{"compound": "Ni7As", "space_group": "Fm-3m", "method": "r²SCAN, from the optical spectrum", "ħω_p (Drude) [eV]": 4.22}
{"compound": "Y3Bi2Te", "space_group": "Immm", "method": "r²SCAN+rVV10, from the optical spectrum", "ħω_p (Drude) [eV]": 3.81}
{"compound": "orthorhombic Cu5Si2", "space_group": "Cmcm", "method": "r²SCAN, from the optical spectrum", "ħω_p (Drude) [eV]": 7.63}
{"compound": "μ-Nb6Fe7", "space_group": "R-3m", "method": "r²SCAN, from the optical spectrum", "ħω_p (Drude) [eV]": 2.36}
{"compound": "Nb3AlC2", "space_group": "P63/mmc", "method": "r²SCAN, from the optical spectrum", "ħω_p (Drude) [eV]": 2.45}
{"compound": "Nb6GeC3", "space_group": "P21/m", "method": "r²SCAN, from the optical spectrum", "ħω_p (Drude) [eV]": 2.56}
{"compound": "orthorhombic Ba2InO", "space_group": "Cmcm", "method": "r²SCAN+rVV10, from the optical spectrum", "ħω_p (Drude) [eV]": 2.54}
{"compound": "tetragonal Pt5CdP", "space_group": "P4/mmm", "method": "r²SCAN, from the optical spectrum", "ħω_p (Drude) [eV]": 4.40}
{"compound": "cubic La3MgO", "space_group": "Pm-3m", "method": "r²SCAN+rVV10, from the optical spectrum", "ħω_p (Drude) [eV]": 4.47}
{"compound": "rhombohedral Zr2CN", "space_group": "R-3m", "method": "r²SCAN, from the optical spectrum", "ħω_p (Drude) [eV]": 6.21}
{"compound": "antiperovskite La3AlN", "method": "r²SCAN, from the optical spectrum", "ħω_p (Drude) [eV]": 3.29}
{"compound": "B27 TiSi", "system": "wavelength: 633, thickness: 10", "method": "r²SCAN, from the optical spectrum", "ħω_p (Drude) [eV]": 2.52}
{"compound": "tetragonal HgSn2Bi2", "space_group": "I4/mmm", "method": "r²SCAN+rVV10, from the optical spectrum", "ħω_p (Drude) [eV]": 4.13}
{"compound": "Cs3In2Sb2", "space_group": "Immm", "method": "r²SCAN+rVV10, from the optical spectrum", "ħω_p (Drude) [eV]": 1.42}
{"compound": "tetragonal Mn4Co5Ga", "space_group": "P4/mmm", "method": "r²SCAN, from the optical spectrum", "ħω_p (Drude) [eV]": 3.21}
{"compound": "Mn3Pd5", "space_group": "Cmmm", "system": "wavelength: 827, thickness: 10", "method": "r²SCAN, from the optical spectrum", "ħω_p (Drude) [eV]": 4.64}